DFT results

crystal; case; functional; remark; result
amorphous Al2O3 surface with an OH density of 7.2 nm⁻²; "bis(ethylcyclopentadienyl)ruthenium adsorbed on a full inhibitor layer of ethanol (bound by EtOH + OH* → C2H5O* + H2O; 5.4 per nm²), lateral cell area: 1.11 nm²"; transition-state theory on rev-vdW-DF2//r²SCAN+rVV10; "not checked against measurements; one patch of a glass that a learned potential made; the slab has a lower form; with estimated vibrations"; "k_B T² d ln k_des/dT for molecular desorption at 250 °C 0.55 eV; log10[k_des,mol (s⁻¹)] at 150 °C 11.7; log10[k_des,mol (s⁻¹)] at 250 °C 12.9"
amorphous In-Ga oxide (In:Ga = 3:1); In atom (bonded to 5 O at 2.07 to 2.32 Å) (the higher in coupling of 2 such), defect-free, quenched sample 4; DFT (r2SCAN); "such values missed their lab check, which had only other elements; a learned potential made the glass"; "quadrupole coupling constant C_Q of ¹¹⁵In 391 MHz; EFG asymmetry parameter η 0.64"
Ir(111), with a quarter layer of O in fcc hollows (2×2), after adsorbing 7.9 Cl per nm²; reaction 1/2 Cl2(g) → Cl(surface), lateral cell area of 1.02 nm²; rev-vdW-DF2//r²SCAN+rVV10; r2SCAN+rVV10 missed its lab check; "integral reaction energy at this coverage, averaged from zero coverage -1.18 eV; mean ΔE_rxn from 3.9 nm⁻² up to this coverage -0.85 eV"
amorphous mixed oxide of indium, gallium and zinc in the atomic proportions 5:1:6; "Zn atom (bonded to 5 O; 3.18 Å from the defect) at interstitial H (charge -1; as H on metal; nearest metals In at 1.9 Å, Zn at 1.9 Å, Zn at 2.4 Å, In at 2.5 Å and Ga at 3.2 Å)"; DFT (r2SCAN); "such values missed their lab check; a learned potential made the glass; usually not the lowest form at this charge"; "⁶⁷Zn NMR quadrupolar coupling parameter C_Q -19.2 MHz; EFG asymmetry parameter η 0.58"